When Sr2PbZrO6 in Fm-3m is calculated with PBEsol (remark: doubtful), the hole effective mass (harmonic mean over directions) is 1.244 m_e.
We ran revTPSS on WS3 in P4/ncc and found that its hole effective mass (harmonic mean over directions) is 0.954 m_e.
We ran TASK on cubic lead zirconate in Pm-3m, No. 221 (remark: doubtful) and found that its hole effective mass (harmonic mean over directions) is 1.627 m_e.
We ran PBE+D3(BJ) on Br5Cl3Zr2 in P1, No. 1 ((010) plane strained biaxially by -1.2%) (remark: doubtful) and found that its hole effective mass (harmonic mean over directions) is 1.512 m_e.